Task: estimate the PW91 result for Ag2InGaTe4 [I-4] (remark: doubtful: it includes the strain energy of another functional's geometry).
Answer: formation energy referenced to the I-42d phases of AgInTe2 and AgGaTe2 1.403 meV atom⁻¹